Calculated properties

Calculations on Heusler Rh₂CuSn with r2SCAN yield a resistivity temperature coefficient α at 300 K of 0.36 % per K, an electrical resistivity at 77 K of 0.81 μΩ·cm, an electrical resistivity ρ at 300 K of a 8 nm wire oriented along the most favourable of the three axes of 26 μΩ·cm, a 300 K current-weighted mean free path of conduction electrons of 34 nm, a τ_Drude (300 K) of 40 fs and an electronic contribution to the thermal conductivity at 300 K (Wiedemann–Franz law) of 150 W m⁻¹ K⁻¹.
With r2SCAN, we obtain for GaAs3O9 (space group Cc) (remark: signs depend on the cell's orientation) a r23^ion of 0.41 pm/V, a r42^ion of 0.32 pm/V, a r11^ion of 0.40 pm/V, a r33^ion of -0.12 pm/V, a r13^ion of -0.28 pm/V and a r51^ion of -0.07 pm/V.
With r2SCAN, we obtain for hexagonal Ni₂AlSi (space group P6₃/mmc, no. 194) a superconducting critical temperature Tc at μ* = 0.10 of 0.00 K and a superconducting critical temperature Tc at μ* = 0.16 of 0.00 K.
Calculations on free carriers (electrons) in pyrite-type iron diselenide with r²SCAN+SOC (remark: The undoped crystal's own electrons and holes change the coefficient by 10 μV/K or more up to 10¹⁹ per cm³ at 600 K and up to 10¹⁹ at 900 K, and the second set's often at heavier doping and lower temperature too. Those values hang on the gap, and on giving electrons and holes the same relaxation time. r2SCAN usually makes a gap too narrow. HSE06 gives these bands a gap of 1.55 eV) yield a thermoelectric power at 900 K and a carrier density of 1e+18 cm⁻³ of -203 uV/K, a thermoelectric power at 900 K and a carrier density of 1e+19 cm⁻³ of -198 uV/K and a thermoelectric power at 900 K and a carrier density of 1e+20 cm⁻³ of -135 uV/K.
With r²SCAN+rVV10, we obtain for In2Se2S (space group C2/m) a dν/dP of the highest-wavenumber mode of -6.1 cm-1/GPa, a Grüneisen parameter of the highest-frequency mode of -0.36, a minimum of −∂ln ωi/∂ln V over modes with ωi ≥ 50 cm-1 of -1.0 and a B of 19 GPa.
With r²SCAN+U+rVV10, we obtain for monoclinic manganese(II) perrhenate (space group C2/m, no. 12) a high-frequency edge of the phonon DOS of 1018 cm-1, a highest LO phonon frequency at Γ of 1018 cm-1, a phonon band centre of 389 cm-1, a Debye temperature from the mean phonon frequency of 747 K, a maximum phonon gap of 490 cm-1 and a phonon zero-point energy EZP of 72.4 meV atom⁻¹.
Calculations on Nb₄AlC₃ MAX phase with r²SCAN+SOC (remark: The undoped crystal's own electrons and holes change the coefficient by 10 μV/K or more up to 10²¹ per cm³ at 300 K, up to 10²¹ at 600 K and up to 10²¹ at 900 K, and the second set's often at heavier doping and lower temperature too. Those values, of which some even have their sign reversed, hang on the overlap, and on giving electrons and holes the same relaxation time. r2SCAN can close a real gap. HSE06 gives these bands no gap) yield a Seebeck coefficient Sa of the undoped material at 300 K of -12 uV/K, a Seebeck coefficient Sa of the undoped material at 600 K of -24 uV/K and a Seebeck coefficient Sa of the undoped material at 900 K of -34 uV/K.
With r²SCAN+rVV10 and r²SCAN, we obtain for monoclinic InSiSe₃ (space group C2/m, no. 12) an electron–LO-phonon coupling constant αe of 1.01, a polaron binding energy E_pol (electron) of 18 meV, a m*_pol (electron) of 0.35 m₀, a hole polaron coupling constant (Froehlich alpha) of 1.44, a polaron binding energy Ep (holes) of 26 meV and a polaron mass for holes of 0.89 m₀.
Calculations on rhombohedral Ca₄MgSe₅ (space group R3̄m, no. 166) with r²SCAN+rVV10 (remark: without LO-TO splitting) yield a highest phonon wavenumber at q = 0 (without LO–TO splitting) of 290 cm-1.
Calculations on Bi2TeS2 (space group R3m) (at 300 K) with r²SCAN+rVV10 yield a lattice thermal conductivity along the a axis within a single 100 nm grain of 1.6 W m⁻¹ K⁻¹, an intragranular κ_lat along the b axis (grain size 100 nm) of 1.6 W m⁻¹ K⁻¹ and a c-axis κph within one 100 nm crystallite of 0.35 W m⁻¹ K⁻¹.
Calculations on hole carriers in rhombohedral NaNbN₂ (space group R3̄m, no. 166) with HSE06+SOC yield a peak thermoelectric power factor per relaxation time at 300 K of 17 ×10¹⁰ W/(m K² s), a peak thermoelectric power factor per relaxation time at 600 K of 57 ×10¹⁰ W/(m K² s) and a peak thermoelectric power factor per relaxation time at 900 K of 100 ×10¹⁰ W/(m K² s).
Calculations on hole carriers in orthorhombic La₂Al₄O₉ (space group Pbam, no. 55) with r²SCAN+SOC (remark: The holes are so heavy that they may hop rather than move in bands, which the calculation assumes) yield a thermoelectric power at 900 K and a carrier density of 1e+18 cm⁻³ of 846 uV/K, a thermoelectric power at 900 K and a carrier density of 1e+19 cm⁻³ of 647 uV/K, a thermoelectric power at 900 K and a carrier density of 1e+20 cm⁻³ of 449 uV/K and a thermoelectric power at 900 K and a carrier density of 1e+21 cm⁻³ of 250 uV/K.
Calculations on KScO2 (space group R-3m) with r2SCAN yield a wavenumber of the most intense infrared band of 275 cm-1, an intensity of the strongest IR band of 2481 km/mol, a combined IR intensity of all vibrational modes of 3105 km/mol and a highest polar longitudinal optical phonon frequency of 615 cm-1.
With r2SCAN, we obtain for Na4Ga3Ge3O12I (space group P-43n) (at 300 K) a frequency at which the normalised accumulated lattice thermal conductivity reaches 50% of 33 cm-1 and a frequency at which the normalised accumulated lattice thermal conductivity reaches 90% of 120 cm-1.
Calculations on NaSn2(PO4)3 (space group R-3) with HSE06 yield a high-frequency relative permittivity of 2.59, a refractive index n of 1.61, a birefringence Δn of 0.005, a R (below Eg) of 0.055 and an optical polarizability of 19.7 Å³ per formula unit.
With r2SCAN, we obtain for cubic terbium sesquioxide (space group Ia3̄, no. 206) a one-dimensional rms displacement of Tb atoms at 0 K of 0.029 Å and a one-dimensional rms displacement of O atoms at 0 K of 0.054 Å.